Crystal, Case, Functional, Remark, Result
transition state of the gas-phase abstraction Pt(CH3)2(cod) + O → Pt(CH2)(CH3)(cod) + OH, "triplet path; cod: 1,5-cyclooctadiene", ωB97X-D3(BJ), -, absolute value of the imaginary frequency 1828 cm⁻¹; Pt–O bond length (additional bond between the reactants) 2.28 Å; order of the additional platinum-oxygen bond between the two reacting species from Mayer analysis 0.60; C–O bond length (additional bond between the reactants) 2.31 Å; order of the additional carbon-oxygen bond between the two reacting species from Mayer analysis 0.13; overall charge on the first reactant's atoms by Hirshfeld (stockholder) partitioning 0.31 e
the transition state of the gas-phase protolysis BBr2F + HF → BBrF2 + HBr, singlet path, ωB97X-D3(BJ), -, absolute value of the imaginary frequency 914 cm⁻¹; overall charge on the first reactant's atoms by Hirshfeld (stockholder) partitioning -0.10 e
activated complex in the gas-phase protolytic reaction between TaH₂(CH₃O)₃ and H₂ that yields TaH₃(CH₃O)₂ and CH₃OH, singlet path, ωB97X-D3(BJ), -, absolute value of the imaginary frequency 1166 cm⁻¹; Ta–H bond length (additional bond between the reactants) 2.01 Å; order of the additional tantalum-hydrogen bond between the two reacting species from Mayer analysis 0.23; overall charge on the first reactant's atoms by Hirshfeld (stockholder) partitioning -0.01 e
activated complex through which RhCl₃ and SiH(CH₃)₃ exchange ligands in the gas phase to form RhHCl₂ and SiCl(CH₃)₃, triplet path, ωB97X-D3(BJ), -, absolute value of the imaginary frequency 110 cm⁻¹; Rh–Si bond length (additional bond between the reactants) 2.64 Å; order of the additional rhodium-silicon bond between the two reacting species from Mayer analysis 0.41; overall charge on the first reactant's atoms by Hirshfeld (stockholder) partitioning -0.26 e; net spin population on the first reactant fragment 2.03
activated complex in the gas-phase protolytic reaction between Al(CH₃)(NH₂)₂ and NH₃ that yields Al(NH₂)₃ and CH₄, singlet path, ωB97X-D3(BJ), -, absolute value of the imaginary frequency 1481 cm⁻¹; Al–H bond length (additional bond between the reactants) 1.81 Å; order of the additional aluminum-hydrogen bond between the two reacting species from Mayer analysis 0.17; overall charge on the first reactant's atoms by Hirshfeld (stockholder) partitioning -0.04 e
transition state of the gas-phase silylation Ni(Me-amd)2 + Si2H6 → Ni(Me-amd)(SiH3) + SiH3N(C(CH3)(NCH3))(CH3), "singlet path, step 2 of 2; Me-amd: N,N'-dimethylacetamidinate", ωB97X-D3(BJ), spin-contaminated, absolute value of the imaginary frequency 79 cm⁻¹; Ni–Si bond length (additional bond between the reactants) 2.20 Å; order of the additional nickel-silicon bond between the two reacting species from Mayer analysis 0.73; N–Si bond length (additional bond between the reactants) 2.29 Å; order of the additional nitrogen-silicon bond between the two reacting species from Mayer analysis 0.28; overall charge on the first reactant's atoms by Hirshfeld (stockholder) partitioning 0.12 e
transition state of the gas-phase abstraction Mo((CH3)3CN)2Cl2 + SiCl3 → Mo((CH3)3CN)2Cl + SiCl4, doublet path, ωB97X-D3(BJ), -, absolute value of the imaginary frequency 35 cm⁻¹; Mo–Si bond length (additional bond between the reactants) 2.78 Å; order of the additional molybdenum-silicon bond between the two reacting species from Mayer analysis 0.43; overall charge on the first reactant's atoms by Hirshfeld (stockholder) partitioning 0.05 e; net spin population on the first reactant fragment 0.54
gas-phase abstraction TS connecting the reactants RuF₅ + CH₃ to the products RuF₄ + CH₃F, quintet path, ωB97X-D3(BJ), -, absolute value of the imaginary frequency 613 cm⁻¹; Ru–C bond length (additional bond between the reactants) 2.47 Å; order of the additional ruthenium-carbon bond between the two reacting species from Mayer analysis 0.42; overall charge on the first reactant's atoms by Hirshfeld (stockholder) partitioning -0.34 e; net spin population on the first reactant fragment 3.77
activated complex in the gas-phase protolytic reaction between WH(O)Cl₃ and H₂ that yields WH₂(O)Cl₂ and HCl, singlet path, ωB97X-V, -, absolute value of the imaginary frequency 696 cm⁻¹; W–H bond length (additional bond between the reactants) 2.01 Å; order of the additional tungsten-hydrogen bond between the two reacting species from Mayer analysis 0.22; overall charge on the first reactant's atoms by Hirshfeld (stockholder) partitioning -0.09 e
the transition state of the gas-phase ligand exchange Co(tmeda)Cl2 + SiH2Cl2 → CoH(tmeda)Cl + SiHCl3, quartet path; tmeda: tetramethylethylenediamine, ωB97X-D3(BJ), -, absolute value of the imaginary frequency 29 cm⁻¹; Co–Si bond length (additional bond between the reactants) 2.88 Å; order of the additional cobalt-silicon bond between the two reacting species from Mayer analysis 0.22; overall charge on the first reactant's atoms by Hirshfeld (stockholder) partitioning 0.26 e; net spin population on the first reactant fragment 2.92
second transition structure along the aqueous reaction pathway for F⁻-mediated Hf–O scission in HfO₂ modeled as a Hf(OH)₃-OHf(OH)₃ cluster, "3 further explicit waters, etchant at 1 mol/L, a path on which the metal first binds the new group; at this point: Hf-O breaks", B3LYP-D4/C-PCM, -, absolute value of the imaginary frequency 73 cm⁻¹
transition state of the gas-phase oxidative addition TaHCp2 + H2O → TaH2Cp2(OH), singlet path, ωB97X-D3(BJ), -, absolute value of the imaginary frequency 1371 cm⁻¹; overall charge on the first reactant's atoms by Hirshfeld (stockholder) partitioning 0.13 e